According to DFT-PBEsol, silver holmium oxide (AgHoO$_2$) [R$\bar{3}$m] (remark: not the ground state) has a formation energy of -2.1 eV per atom.